* La5ZnPb3 (No. 193): GGA-PBEsol mean density of states in a window of roughly ±0.4 eV centred on EF 1.142 states/eV per atom
* Ca2NbNi3As4 (No. 21), substitutional phosphorus on the arsenic site (site 3 of 3), 1 of 12 replaced: optB88-vdW mean density of states in a window of roughly ±0.4 eV centred on EF 0.496 states/eV per atom
* USbBi (P4/nmm): BEEF-vdW mean density of states in a window of roughly ±0.4 eV centred on EF 1.917 states/eV per atom, highest spin moment of any atom 2.233 μB
* Fe2GaAl (Pm-3m): rMS-RPBEl mean density of states in a window of roughly ±0.4 eV centred on EF 0.837 states/eV per atom, spin polarisation near the Fermi level -60.19 %, highest spin moment of any atom 0.782 μB
* L12 PtCu3: OFR2 mean density of states in a window of roughly ±0.4 eV centred on EF 0.508 states/eV per atom
* Zn3Ga5 (No. 166), substitutional cadmium on the zinc site, 1 of 12 replaced: r²SCAN mean density of states in a window of roughly ±0.4 eV centred on EF 0.343 states/eV per atom
* Y2Sb (No. 139), substitutional bismuth on the antimony site, 1 of 10 replaced: r²SCAN mean density of states in a window of roughly ±0.4 eV centred on EF 1.004 states/eV per atom
* Au2CuSn (R3m): TM mean density of states in a window of roughly ±0.4 eV centred on EF 0.349 states/eV per atom
* NiAs-type AlAs: HSE (remark: doubtful) mean density of states in a window of roughly ±0.4 eV centred on EF 0.154 states/eV per atom
* Ag3Zn3In (No. 176): rev-vdW-DF2 mean density of states in a window of roughly ±0.4 eV centred on EF 0.240 states/eV per atom
* CoAl6Ge2 (No. 157), neutral aluminum vacancy defect (10-fold site), 27-atom simulation cell: LDA mean density of states in a window of roughly ±0.4 eV centred on EF 0.316 states/eV per atom
* TiVMo6 (No. 123), substitutional tungsten on the vanadium site, 1 of 4 replaced: vdW-DF3-opt1 mean density of states in a window of roughly ±0.4 eV centred on EF 0.632 states/eV per atom
* Hf3TaNb3C7 (Cm): N12 mean density of states in a window of roughly ±0.4 eV centred on EF 0.287 states/eV per atom
* Sc2RuZn4 (No. 129), substitutional zirconium on the scandium site (10-fold site), 1 of 8 replaced: HSE mean density of states in a window of roughly ±0.4 eV centred on EF 0.218 states/eV per atom
* ZrPtAl (P-62c), neutral Xe interstitial, 36-atom cell: r²SCAN (remark: doubtful: the average over energy may be far from the value at the Fermi level itself, and can even change the other way) mean density of states in a window of roughly ±0.4 eV centred on EF 0.394 states/eV per atom
* HfNi2Si2 (No. 139), substitutional lanthanum on the hafnium site, 1 of 5 replaced: HSE12 mean density of states in a window of roughly ±0.4 eV centred on EF 0.329 states/eV per atom